DFT results

Task: estimate the r2SCAN result for AgCuSnF6 (P-31c).
Answer: (ρλ)_max (worst transport axis) 179 ×10⁻¹⁶ Ω m² and transport spin polarisation 20 %